MgCo2O4 (Fd-3m): calculated and measured properties

Lattice constant a: calculated: DFT-r2SCAN 8.081 Å; PBE+U 8.155 Å; DFT-PBEsol 8.068 Å; DFT-PBE 8.163 Å | measured: 8.107 Å (spinel); 8.13 Å (H1_1 (spinel type), diffraction); 8.123 Å (spinel)